Simulation summary

At the HSE06 level, the Y-C pair (Y_Zr–C_O) in monoclinic zirconia (P2₁/c) (charge 0, spin 1/2, on the O site with 3 Zr at a mean 2.09 Å, about C1 symmetry, nucleus: Zr with 7 O at 2.04 to 2.28 Å, 3.17 Å from the atom with the most spin) (remark: the isotropic part is numerically unsure by about 3 MHz; the isotropic part lacks core polarization) shows an isotropic ⁹¹Zr hyperfine coupling a of -16.2 MHz.